Computed values

2H-WS2 in P63/mmc, S_W; DD-RSH-CAM; transition level above valence band (0/-1) 0.95 eV; transition level below conduction band (0/-1) 0.67 eV